Computed values

clean Co(0001), surface Co atom (bonded to 9 Co, and to Mo of the adsorbate; 0.2 Å below the adsorbate-free surface's top heavy atom) beside the adsorbed product of the step MoOCl4 → MoOCl3* + Cl*, 1.19 nm⁻² coverage / r2SCAN+rVV10 (remark: the product may have lower forms) / smallest bonded Co–Co distance: 2.28 Å / Co-Co bond length (max): 2.57 Å / interatomic distance of the Co-Mo bond (substrate to adsorbate): 2.23 Å